Simulation summary

We ran r2SCAN with spin-orbit coupling, by independent particles and with the shift to HSE06's gap, at 589 nm on Cs$_{2}$SBr$_{4}$ [P4/mmm] (gap: HSE06, wavelength: 589, thickness: 500) and found that its refractive index n at 589 nm with SOC (below the direct band gap) is 2.06 and its birefringence at 589 nm (if below the direct band gap, with SOC) is 0.611. When LiSb(CO3)2 [R-3] (gap: HSE06, wavelength: 589, thickness: 500) is calculated with r2SCAN with spin-orbit coupling, by independent particles and with the shift to HSE06's gap, at 589 nm, the refractive index n at 589 nm with SOC (below the direct band gap) is 2.06 and the birefringence at 589 nm (if below the direct band gap, with SOC) is 0.299. We ran r2SCAN with spin-orbit coupling, by independent particles and with the shift to HSE06's gap, at 589 nm on SrHgTi$_{2}$O$_{6}$ [P4$_{2}$/nmc] (gap: HSE06, wavelength: 589, thickness: 500) and found that its refractive index n at 589 nm with SOC (below the direct band gap) is 2.56 and its birefringence at 589 nm (if below the direct band gap, with SOC) is 0.051. When Cs$_{2}$BiReO$_{6}$ [R3m] (gap: HSE06, wavelength: 589, thickness: 500) is calculated with PBE with spin-orbit coupling, by independent particles and with the shift to HSE06's gap, at 589 nm, the refractive index n at 589 nm with SOC (below the direct band gap) is 1.98 and the birefringence at 589 nm (if below the direct band gap, with SOC) is 0.028. When monoclinic disilver dimolybdate [P2$_{1}$/c] (gap: HSE06, wavelength: 589, thickness: 500) is calculated with r2SCAN with spin-orbit coupling, by independent particles and with the shift to HSE06's gap, at 589 nm, the refractive index n at 589 nm with SOC (below the direct band gap) is 2.49 and the birefringence at 589 nm (if below the direct band gap, with SOC) is 0.046. When Ba$_{2}$OTe [P4/nmm] (gap: HSE06, wavelength: 589, thickness: 500) is calculated with r2SCAN with spin-orbit coupling, by independent particles and with the shift to HSE06's gap, at 589 nm, the refractive index n at 589 nm with SOC (below the direct band gap) is 2.34 and the birefringence at 589 nm (if below the direct band gap, with SOC) is 0.098.